Simulation summary

formula, symmetry, theory, free f ion's effective moment at 300 K [μB]
Sm5CuPb3 intermetallic, "P6_3/mcm, #193", the free ion's multiplets, 1.6
EuZnSi (europium zinc silicide), "P6_3/mmc, #194", the free ion's multiplets, 7.9
Ba2O6SbYb, "Fm-3m, #225", the free ion's multiplets, 4.5
Eu2Ni3Ir intermetallic, "P6_3/mmc, #194", the free ion's multiplets, 3.1
uranium monosilicide, "Imma, #74", the free ion's multiplets, 3.8
YbBrF, P4/nmm, the free ion's multiplets, 0.00
barite-type europium(II) sulfate, -, the free ion's multiplets, 7.9
β-plutonium(III) oxide, -, the free ion's multiplets, 1.4
BaEuAl4O8, P-31m, the free ion's multiplets, 7.9
Sm3Y2CuBi3, P63/mcm, the free ion's multiplets, 1.6
U3Rh2HgZn3 intermetallic, "P-62m, #189", the free ion's multiplets, 3.7
Tm2S3, R-3, the free ion's multiplets, 7.6
EuBiO4 (europium bismuth oxide), "P2/c, #13", the free ion's multiplets, 3.1
ordered SmMg1.5Zn0.5, "R-3m, #166", the free ion's multiplets, 1.6
EuTiO3Cl, C2/m, the free ion's multiplets, 3.1
rocksalt erbium bismuthide, -, the free ion's multiplets, 9.6